Calculated properties

MACE-MPA-0 (machine-learned potential) run on GaAs, (001) biaxial strain, ε = +1.5% finished: lowest q = 0 optical phonon frequency ν_opt (minus sign if imaginary) = 241.2 cm-1
MACE-MPA-0 (machine-learned potential) run on Co2Ag3Cu11 in P3m1 finished: G_VRH = 42.77 GPa, Young's modulus E in the Hill approximation = 114.9 GPa, elastic constant C11 = 195.2 GPa, elastic constant C12 = 117.3 GPa, elastic constant C13 = 69.79 GPa, elastic constant C33 = 202.0 GPa
PET-MAD-S 1.6 (machine-learned potential) run on cubic CsO4Cl in F-43m, cubic, (001) in-plane biaxial strain of +2.4%, no out-of-plane cell relaxation (remark: without LO-TO splitting) finished: top zone-centre optical mode = 1077 cm-1
GGA-PBE run on monoclinic In5AlSb6 in Cm, monoclinic, uniaxial [010] strain of +1.5% finished: lattice constant a = 23.98 angstrom, unit cell dimension b = 4.721 angstrom, c lattice constant = 7.984 angstrom, ρ = 5.170 g/cc, mean nearest-neighbour (NN) spacing = 2.817 angstrom, minimum first-shell distance around Sb = 2.718 angstrom
PET-OMAD-S (machine-learned potential) run on tetragonal Sr4As2O in I4/mmm, tetragonal, uniaxial [110] strain of +3% finished: strain energy per atom = 5.865 meV atom⁻¹, stress along the uniaxial loading direction (positive for tension) = 2.309 GPa
DFT-LDA run on trigonal GeSi5C6 in P3m1, trigonal, uniaxial [11-20] strain of +3% finished: cell volume per atom = 10.7 Å³ per atom
GGA-PBE run on tetragonal La2FeAlO6 in P4/mmm, tetragonal finished: lattice constant a = 3.825 angstrom, c lattice constant = 7.719 angstrom, ρ = 6.715 g/cc, mean nearest-neighbour (NN) spacing = 2.066 angstrom, minimum first-shell distance around La = 2.705 angstrom, longest La–neighbour distance in the first coordination sphere = 2.719 angstrom
DFT-LDA run on rhombohedral TiNbO4 in R-3m, rhombohedral (remark: doubtful: it includes the strain energy of another functional's geometry) finished: E_f = -2.96 eV/atom
GGA-PBEsol run on tetragonal TeSe3 in P4/mmm, tetragonal, uniaxial [001] strain of +0.8% (remark: without LO-TO splitting) finished: top zone-centre optical mode = 169 cm-1
r²SCAN+rVV10 run on hexagonal NiMo in P-6m2, hexagonal finished: electronic DOS in a window of about ±0.2 eV centered on the Fermi energy = 0.915 states/eV per atom, Fermi velocity averaged over the Fermi surface = 4.609 10⁵ m/s
HSE run on Cr3CoS4Br4, two-dimensional (2D) nanosheet finished: magnetic moment per atom = 0.75 μ_B/atom
HSE run on WCrS2Se2 in P3m1, -2% biaxial strain in the (0001) plane finished: calculated minimum direct band gap = 1.168 eV